{"compound": "fcc copper", "measured": "plasma energy = 9 eV (approximate, Drude plasma energy)", "method": "RPBE", "density of states within about 0.2 eV of the Fermi level [states/eV per atom]": 0.299, "mean Fermi velocity [10⁵ m/s]": 11.18, "Drude plasma energy (mean over directions) [eV]": 8.942, "resistivity times mean free path, ρλ (mean over directions) [10⁻¹⁶ Ω m²]": 6.928}
{"compound": "L10 PdZn", "space_group": "P4/mmm", "method": "PBE", "density of states within about 0.2 eV of the Fermi level [states/eV per atom]": 0.224, "mean Fermi velocity [10⁵ m/s]": 10.54, "Drude plasma energy (mean over directions) [eV]": 7.072, "Drude plasma energy (in the basal plane) [eV]": 6.070, "Drude plasma energy (along c) [eV]": 8.737, "resistivity times mean free path, ρλ (mean over directions) [10⁻¹⁶ Ω m²]": 11.29}
{"compound": "rock-salt TiC", "space_group": "Fm-3m", "system": "at 12 GPa", "method": "PBE", "remark": "without LO-TO splitting", "highest zone-center phonon [cm⁻¹]": 561}
{"compound": "cubic Laves phase lanthanum dialuminide", "space_group": "Fd3̄m", "method": "PET-OMAD-S (machine-learned potential)", "remark": "without LO-TO splitting", "highest zone-center phonon [cm⁻¹]": 306}